Calculated properties

| crystal | case | method | remark | result |
|---|---|---|---|---|
| (101)-oriented alpha-cristobalite SiO<sub>2</sub> with a silanol number of 4.9 OH/nm2 (all single silanols) | reaction O-W(NtBu)2(NMe2)* + H2O → O-W(NtBu)(NHtBu)(NMe2)(OH)* (addition across a double bond; following O-H* + W(NtBu)2(NMe2)2 → O-W(NtBu)2(NMe2)* + HNMe2; the grafted W is bonded to one O of the surface), 1.63 nm² surface cell | transition-state theory on rev-vdW-DF2//r2SCAN+rVV10 | not checked against measurements | base-10 logarithm of the forward reaction rate (s⁻¹ per vacant site) for the gaseous reactant at 1 Torr and 200 °C 4.6; base-10 logarithm of the forward reaction rate (s⁻¹ per vacant site) for the gaseous reactant at 1 Torr and 300 °C 4.1; base-10 logarithm of the forward reaction rate (s⁻¹ per vacant site) for the gaseous reactant at 1 Torr and 400 °C 3.8; log10 surface reaction rate constant (s⁻¹, from the adsorbed state, 100 °C) 7.5; log10 surface reaction rate constant (s⁻¹, from the adsorbed state, 200 °C) 8.5; log10 surface reaction rate constant (s⁻¹, from the adsorbed state, 300 °C) 9.2 |
| (110)-oriented germanium in which every top surface atom carries one H atom | etch step (*Ge)(*GeH)2GeH + CF2(g) → (*Ge)(*GeH)GeH-CF2-*GeH (CF2 inserting into the Ge-Ge chain bond), 1.36 nm² supercell | transition-state theory on r2SCAN+rVV10 | this method missed its lab check on barriers; a barrierless path may exist | base-10 logarithm of the reaction rate in s⁻¹ per unoccupied site, starting from the gaseous reactant at 1 Torr and 25 °C -7.8; base-10 logarithm of the reaction rate in s⁻¹ per unoccupied site, starting from the gaseous reactant at 1 Torr and 250 °C -3.8; base-10 logarithm of the reaction rate in s⁻¹ per unoccupied site, starting from the gaseous reactant at 1 Torr and 600 °C -1.6; log10 of the elementary-step rate constant in s⁻¹ from the adsorbed state at T = 25 °C 0.1; log10 of the elementary-step rate constant in s⁻¹ from the adsorbed state at T = 250 °C 4.7 |